Within GGA-PBE, LiO₄I in #88 is found to have a minimum optical phonon frequency ω_min at the Γ point (imaginary modes negative) of 34.55 cm^-1, an orientationally averaged electronic relative permittivity εr,∞ of 2.956, a directionally averaged long-wavelength refractive index of 1.719 and a birefringence n∥ − n⊥ relative to the optic axis of 0.010.